Calculated properties

Compound, Symmetry, System, Functional, Remark, QTAIM charge of the Sr atom with the defect in the +4 charge state [e], QTAIM charge of the Sr atom with the defect in the +2 charge state [e], QTAIM charge of the Sr atom with the defect in the -2 charge state [e]
Si2CN4, Aea2, Sr substitutional on Si (Sr_Si), r2SCAN, this charge state isn't settled, 1.68, 1.63, 1.60